First-principles data

Within DFT-PBEsol, cubic MgTe in No. 216 (under uniaxial strain of -2% in the [110] direction) is found to have an E_strained − E_unstrained of 1.449 meV atom⁻¹ and a σ (uniaxial, tension positive) of -0.695 GPa.

Within r2SCAN+rVV10, monoclinic Tl2Pb2S3 in No. 12 (-1% equibiaxial strain in (001)) is found to have an E_strained − E_unstrained of 1.235 meV atom⁻¹ and a mean in-plane normal stress in the tension-positive convention of -0.722 GPa.

Within SOGGA, monoclinic AlPO4 in No. 4 (-1.2% equibiaxial strain in (001)) is found to have an E_strained − E_unstrained of 0.787 meV atom⁻¹ and a mean in-plane normal stress in the tension-positive convention of -0.350 GPa.

Within DFT (LDA), 2H-SnS2 in P-3m1 (+1.5% shear strain between [1-100] and [0001]) is found to have an E_strained − E_unstrained of 0.168 meV atom⁻¹ and a τ_shear of 0.164 GPa.

Within DFT-PBEsol, rhombohedral CdGa4P4Se in No. 160 (shear strain of +5.4% between the [1-100] and [11-20] directions) is found to have an E_strained − E_unstrained of 9.047 meV atom⁻¹ and a τ_shear of 2.503 GPa.

Within rigid-ion Morse (force field), tetragonal rutile SnO2 (+3% biaxial strain in (100), no Poisson relaxation) is found to have an E_strained − E_unstrained of 30.85 meV atom⁻¹ and a mean in-plane normal stress in the tension-positive convention of 12.85 GPa.

wurtzite CdSe in No. 186 (under uniaxial strain of -2.25% in the [11-20] direction) was studied in DFT-r2SCAN, where its E_strained − E_unstrained equals 2.125 meV atom⁻¹ and its σ (uniaxial, tension positive) equals -0.980 GPa.

Within DFT-PBEsol, Ga2Se2Te in I41md (-4.5% biaxial strain in the (110) plane) is found to have an E_strained − E_unstrained of 16.47 meV atom⁻¹ and a mean in-plane normal stress in the tension-positive convention of -2.138 GPa.

Within rev-vdW-DF2, rhombohedral Hg4ZnSe2Te3 in No. 160 (-3% biaxial strain in (11-20), no Poisson relaxation) is found to have an E_strained − E_unstrained of 17.29 meV atom⁻¹ and a mean in-plane normal stress in the tension-positive convention of -3.068 GPa.

trigonal BeZnTe2 in No. 156 (-2.25% biaxial strain in (0001), no Poisson relaxation) was studied in DFT-PBEsol, where its E_strained − E_unstrained equals 11.17 meV atom⁻¹ and its mean in-plane normal stress in the tension-positive convention equals -3.260 GPa.

trigonal MgZnS2 in No. 156 (+2.4% equibiaxial strain in (0001)) was studied in PET-OMat-S+D3(BJ) (machine-learned potential), where its E_strained − E_unstrained equals 8.092 meV atom⁻¹ and its mean in-plane normal stress in the tension-positive convention equals 2.534 GPa.

Ag3TiF7 in R3m (+2% uniaxial strain along [11-20]) was studied in r2SCAN+rVV10, where its E_strained − E_unstrained equals 0.778 meV atom⁻¹ and its σ (uniaxial, tension positive) equals 0.938 GPa.

Within DFT-r2SCAN, orthorhombic MgCd3SeTe3 in No. 25 (under uniaxial strain of +2% in the [010] direction) is found to have an E_strained − E_unstrained of 1.663 meV atom⁻¹ and a σ (uniaxial, tension positive) of 0.804 GPa.

Within Stillinger-Weber (force field), wurtzite CdTe in No. 186 (+1.5% equibiaxial strain in (11-20)) is found to have an E_strained − E_unstrained of 2.577 meV atom⁻¹ and a mean in-plane normal stress in the tension-positive convention of 0.795 GPa.

tetragonal KN3 in No. 140 (under uniaxial strain of -3% in the [100] direction) was studied in r2SCAN+D3(BJ), where its E_strained − E_unstrained equals 2.328 meV atom⁻¹ and its σ (uniaxial, tension positive) equals -1.387 GPa.

Within DFT-PBEsol, GaAlAsSb in R3m (+3% shear strain between [11-20] and [0001]) is found to have an E_strained − E_unstrained of 2.121 meV atom⁻¹ and a τ_shear of 0.882 GPa.

Within DFT-PBEsol, Mg2V2O7 in C2/m (-0.5% biaxial strain in the (100) plane) is found to have an E_strained − E_unstrained of 0.301 meV atom⁻¹ and a mean in-plane normal stress in the tension-positive convention of -0.804 GPa.

antiperovskite Ca3SnO in No. 221 (+1.5% equibiaxial strain in (111)) was studied in DFT-PBEsol, where its E_strained − E_unstrained equals 4.348 meV atom⁻¹ and its mean in-plane normal stress in the tension-positive convention equals 2.079 GPa.

Within r2SCAN+D3(BJ)-ATM, tetragonal HfSc3Ta4Ga4 in No. 107 (under uniaxial strain of -3% in the [100] direction) (remark: doubtful) is found to have an E_strained − E_unstrained of 15.07 meV atom⁻¹.

cubic LiLuNiSn in No. 216 (-1% equibiaxial strain in (001)) was studied in DFT-PBEsol, where its E_strained − E_unstrained equals 2.057 meV atom⁻¹ and its mean in-plane normal stress in the tension-positive convention equals -1.891 GPa.

Within DFT-r2SCAN, Ca3S2Te in P-3m1 (-1.5% biaxial strain in the (0001) plane) is found to have an E_strained − E_unstrained of 4.004 meV atom⁻¹ and a mean in-plane normal stress in the tension-positive convention of -1.591 GPa.

orthorhombic Pt2SeS in No. 69 (-2.25% axial strain along [100] at fixed cross-section) was studied in PET-OMAD-S (machine-learned potential), where its E_strained − E_unstrained equals 5.072 meV atom⁻¹ and its σ (uniaxial, tension positive) equals -3.683 GPa.

Cd4ZnS4Se in R3m (+3.6% biaxial strain in the (0001) plane, other dimensions held) was studied in Stillinger-Weber (force field), where its E_strained − E_unstrained equals 29.59 meV atom⁻¹ and its mean in-plane normal stress in the tension-positive convention equals 5.066 GPa.

Within SOGGA, Cu2Al2SeS3 in C2 (+1% uniaxial strain along [010]) is found to have an E_strained − E_unstrained of 0.317 meV atom⁻¹ and a σ (uniaxial, tension positive) of 0.583 GPa.